DFT results

| Compound | Space group | System | Method | Remark | Work function [eV] |
|---|---|---|---|---|---|
| PtAl4Ge | P4/mmm | (101) surface, 6.9 Å film | HSE06 hybrid DFT | - | 3.89 |
| (10-10) Cu6Ba2P3 surface | P-62m | slab thickness = 6.7 Å | BEEF-vdW | - | 2.81 |
| Sn2Pd8Pt | - | thin film exposing the (001) face, ~12 Å thick, indexed on the ordered crystal's axes, outermost Pd replaced by Cu | r2SCAN meta-GGA | - | 4.37 |
| (100) Lu2MgGe2 surface | P4/mbm | slab thickness = 7.1 Å | DFT (PBEsol) | - | 3.33 |
| (001) Ni2SeTe2 surface | P-1 | slab thickness = 14.9 Å | r2SCAN+rVV10 | - | 4.83 |
| BaIrGa2 | R-3m | (11-20) surface, 4.3 Å film | HSE06 hybrid DFT | - | 2.59 |
| Mg3Ga | P-6m2 | (11-20) surface, 6.4 Å film | DFT (PBEsol) | - | 3.60 |
| (010) PdMgF4 surface | Cmmm | slab thickness = 6.7 Å | r2SCAN meta-GGA | - | 7.22 |
| (100) Mo2Ti2N3 surface | I4/mmm | slab thickness = 10.5 Å | vdW-DF3-opt1 | - | 3.67 |
| (010) ScY5N6 surface | C2/m | slab thickness = 15.3 Å | DFT (PBEsol) | doubtful | 2.54 |
| (001) In6TiSc5 surface | Immm | slab thickness = 13.3 Å | HSE06 hybrid DFT | - | 3.92 |
| (001) Ag4Zr surface | Immm | slab thickness = 21.8 Å | vdW-DF-cx | - | 3.42 |